At the DFT (PBEsol) level, TaVN₂ (tantalum vanadium nitride) in P-6m2, no. 187 shows a formation energy per atom of -1.2 eV/atom.